dielectric-dependent range-separated hybrid r2SCAN run on free-standing 2H-MoS2 monolayer with an Re interstitial inside the layer finished: most stable charge with Fermi level in mid gap = 0.00 e, highest stable charge = 1 e, lowest stable charge = -1 e
r2SCAN+rVV10 run on isolated Ni adatom on 2% biaxially compressed free-standing monolayer 2H-WSe2 finished: most stable charge with Fermi level in mid gap = 0.00 e